compound	case	functional	remark	Hill bulk modulus [GPa]	Hill shear modulus [GPa]
Hf₀.₅Zr₀.₅O₂ in the polar orthorhombic Pca2_1 structure with La replacing 6.25% and Gd replacing 6.25% of the cations, charge-balanced by vacancies on 3.12% of the O sites	unstressed, disorder represented by a single Hf₁₄Zr₁₄La₂Gd₂O₆₂ quasirandom cell	r2SCAN+rVV10	not checked against measurements	202	89
HfO₂ in the monoclinic P21/c phase, Y substituting on 3.12% of cation sites and F on 1.56% of anion sites	unstressed, disorder represented by a single Hf₃₁YO₆₃F quasirandom cell	r2SCAN+rVV10	not checked against measurements	190	102
polar Pca2₁ Hf₀.₅Zr₀.₅O₂ with cation-site fractions of 3.12% Ga and 3.12% P	unstressed, disorder represented by a single Hf₁₅Zr₁₅GaPO₆₄ quasirandom cell	r2SCAN+rVV10	not checked against measurements	198	98
polar Pca2₁ Hf₀.₅Zr₀.₅O₂ with cation-site fractions of 6.25% Al and 6.25% P	unstressed, disorder represented by a single Hf₁₄Zr₁₄Al₂P₂O₆₄ quasirandom cell	r2SCAN meta-GGA	not checked against measurements; uncertain, as one strain is very soft	160	77